{"formula": "monoclinic hafnium(IV) oxide", "case": "Hf-site Ru (Ru_Hf), total spin moment of 2 μB in the 0 charge state and 1 μB in the -1 charge state", "xc": "r2SCAN + one-dimensional multiphonon theory with HSE06 coupling", "remark": "other routes probably dominate; such values missed their lab check badly, and real capture can be far faster", "direct multiphonon capture cross-section at 300 K (electron capture at charge 0) [cm²]": 4.2e-22}